First-principles data

DFT-r2SCAN predicts that orthorhombic InAgAu4 (Cmmm) has a calculated E_gap of 0.0 eV.